First-principles data

PBEsol predicts that a freestanding 1.84-nm-thick (110)-oriented thin film of Co in Fm-3m, cubic (decomposed using atomic-sphere projections, conduction along [1-10] at 300 K, film of 15 atomic planes) (remark: a lower magnetic state may have been missed) has a proportion of the total ballistic conductance G_bal in atomic plane 1, counting from the top of 6.5 %, a proportion of the total ballistic conductance G_bal in atomic plane 2, counting from the top of 5.9 %, a proportion of the total ballistic conductance G_bal in atomic plane 3, counting from the top of 7.1 %, a proportion of the total ballistic conductance G_bal in atomic plane 4, counting from the top of 6.3 %, a proportion of the total ballistic conductance G_bal in atomic plane 5, counting from the top of 6.8 % and a proportion of the total ballistic conductance G_bal in atomic plane 6, counting from the top of 6.9 %.
r2SCAN gives a free-standing 1.3 nm thick (110) film of Al3Sc in Pm-3m (9 atomic layers, both faces Al-terminated, with 4.2 Cl atoms/nm² adsorbed in an ordered layer on the top face, 300 K, current along [001], by projection on atomic spheres) a fraction of the ballistic conductance carried by the adsorbed Cl atoms of 1.5 %, a proportion of the total ballistic conductance G_bal in atomic plane 1 from the top (a plane of aluminum) of 5.0 %, a layer-resolved ballistic conductance fraction (layer 2 from the top, mixed Al–Sc plane) of 19.3 %, a proportion of the total ballistic conductance G_bal in atomic plane 3 from the top (a plane of aluminum) of 3.8 %, a layer-resolved ballistic conductance fraction (layer 4 from the top, mixed Al–Sc plane) of 13.9 % and a proportion of the total ballistic conductance G_bal in atomic plane 5 from the top (a plane of aluminum) of 4.8 %.
r2SCAN gives a free-standing 0.87 nm diameter [2-1-10] nanowire of Pd2Si in P-62m (27 atoms per repeat, as Pd18Si9, 300 K, current along the wire, by projection on atomic spheres) (remark: partly reconstructed from the ideal cut; very sensitive to the Fermi level) a fraction of the ballistic conductance carried by undercoordinated atoms of 79.0 %.